Computed values

monoclinic zirconia (No. 14), carbon dopant on an oxygen site next to a hafnium dopant on a zirconium site, charge +4, at a 3-fold site of O, C1 symmetry, local vibrational mode: the 3rd highest of 3 | HSE06 at r2SCAN's lattice (remark: its lab check passed, but had no case like this; the structure may be metastable in r2SCAN; may lie within the host's longitudinal optical band) | harmonic wavenumber ν̃ 863 cm^-1
β-gallium oxide, lithium dopant on a gallium site next to a silicon dopant on a gallium site, lowest-energy structure taken separately for each charge | DD-r2SCAN (remark: not checked against measurements) | algebraically smallest eigenvalue of Pij, the elastic dipole tensor, in the -1 charge state with EF at the valence-band edge (positive if the crystal expands) -4.1 eV | P2 (principal elastic dipole components ordered P1 ≤ P2 ≤ P3, positive = expansive), q = -1, EF = E_VBM -1.9 eV | highest principal component of the elastic dipole tensor, P_max (charge state -1, Fermi level at the valence band maximum, positive for expansion of the host) -0.4 eV
substitutional Ir on one Si site 3.2 Å below the Si-terminated Mo₃Si(110) surface | rev-vdW-DF2 (remark: this method missed its lab check on pure metals) | substitution energy of Ir for Si relative to bulk Ir and bulk Si 0.98 eV
free-standing (001) slab of antipolar orthorhombic (Pbca) ZrO₂ with 6 cation layers, indexed to lattice parameters 10.1, 5.3 and 5.1 Å, clean slab, each 53 Å² surface cell containing 1 O vacancy and 2 Y on second-cation-layer Zr sites | PBEsol on r2SCAN+rVV10 geometries (remark: the same calculation in r2SCAN+rVV10 missed its lab check; the doped film is only metastable with the dopants in the middle; includes a rearrangement of a face with the dopants in the middle) | Y segregation energy relative to the slab centre (negative if favourable) -0.537 eV per Y
Si-doped AlN (P63mc, 6.25% of Al sites substituted, 3.0×10²¹ cm⁻³), periodic dopant array, charge state q = 0, cell fixed to the undoped r2SCAN lattice, local symmetry 3m, no SOC | r2SCAN meta-GGA (remark: not checked against measurements; another form is close in energy, and other methods may prefer it; its carriers are neither clearly free nor bound; the conduction band edge is ill-defined) | ΔE of the lowest split CBM level (doped minus undoped) -0.630 eV | spectral weight (split conduction band edge, lowest level) 44 % | conduction band edge shift ΔEc on doping (second-lowest split level) 0.178 eV | unfolded spectral weight of the second-lowest component of the split conduction band minimum 51 %
silicon, gold substitutional next to sodium in an interstitial position, charge -1, spin 1/2, about C1 symmetry, nucleus: Au with 4 Si at 2.33 to 2.50 Å and 1 Na at 2.57 Å, part of the defect, 2.5 Å from the atom with the most spin | PBEsol on HSE06 geometries (remark: transition-metal guests' couplings missed their lab check; the orbital term is left out, and may be large) | isotropic hyperfine parameter a for ¹⁹⁷Au -1.92 MHz | b(¹⁹⁷Au) (A∥ = A_iso + 2b) 13.5 MHz
gallium phosphide, phosphorus on the gallium site, charge +1, spin 1/2, about C3v symmetry, nucleus: Ga with 4 P at 2.36 Å, 5.87 Å from the atom with the most spin, mean of 3 alike | r2SCAN on HSE06 geometries (remark: the isotropic part lacks core polarization; in a test radical the isotropic part was over 25% off the all-electron value) | ⁶⁹Ga isotropic hyperfine coupling 40.2 MHz | axial hyperfine coupling constant b of ⁶⁹Ga (with A∥ = a + 2b) 2.11 MHz
HfZrO4 (Pc), C on O's site next to Sr on Hf's site, polar orthorhombic phase, Hf and Zr in alternate (001) planes, charge +1, spin 1/2, on the O site with 2 Hf and 2 Zr at a mean 2.19 Å, about C1 symmetry, nucleus: O with 1 Hf at 2.06 Å, 2 Zr at 2.11 to 2.26 Å and 1 Sr at 2.45 Å, 2.78 Å from the atom with the most spin | HSE06 hybrid DFT (remark: this charge is never the stable one) | smallest-magnitude principal value of the ¹⁷O hyperfine tensor -10.6 MHz | principal component of A(¹⁷O) with the second-largest magnitude -10.8 MHz | ¹⁷O HFC principal value Aii (greatest in magnitude) -26.1 MHz | A_iso^core(¹⁷O) 3.90 MHz
anatase TiO2 with 1 Dy for Ti and 1 interstitial H in 16 formula units, lowest arrangement found, stress-free, space group Pm, the ideal anatase cell's axes a ≤ b | DFT (PBEsol) (remark: not checked against measurements) | lattice constant a 3.790 Å | length of lattice vector b 3.795 Å | lattice constant c 9.739 Å | formula unit volume Vfu 35.02 Å³ | greatest deviation of any interaxial angle from 90° 0.4 degrees
CdMg₃Te₄ (No. 215), cobalt dopant on a cadmium site, ordered alloy | HSE06 hybrid DFT (remark: this method missed its lab check) | maximum stable charge state 0.00 e | lowest value of q among the stable charge states -1 e
rhombohedral LaAlO3 (R-3c), Rh on Al's site, in the growth that favours it most, with chemical potentials relative to the elements of -0.69 eV for Rh and -6.81 eV for Al | r2SCAN with HSE06 band edges (remark: not checked against measurements) | formation energy at the VBM for charge state +2 -2.37 eV | formation energy at the VBM for charge state +1 -1.24 eV | formation energy at the VBM for charge state 0 0.46 eV | formation energy at the VBM for charge state -1 5.09 eV | formation energy at the VBM for charge state -2 10.76 eV | defect formation energy at mid-gap 0.46 eV
protonolysis channel of the gas-phase HfF₄ + CH₃C(O)OH reaction leading to Hf(CH₃C(O)O)F₃ + HF | r2SCAN-D4//ωB97X-D3(BJ) (remark: the same calculation in ωB97M-V missed its lab check on activation energies; the saddle lies below the separated products) | singlet TS enthalpy relative to isolated reactants (T = 298 K) -35.6 kJ/mol